Calculated properties

monoclinic MoGeAs (C2/m, monoclinic) was studied in DFT (r2SCAN), where its E_f equals -0.16 eV/atom.

Within DFT (r2SCAN), monoclinic BaAlBO₄ (C2, monoclinic) is found to have an E_f of -3.04 eV/atom.

Within r2SCANh, Ba8Nb15AsO48 (Cm) is found to have an E_f of -3.03 eV/atom.

cubic Sc₂Pd₂₁P₆ (Fm3̄m, cubic) was studied in DFT (r2SCAN), where its E_f equals -0.64 eV/atom.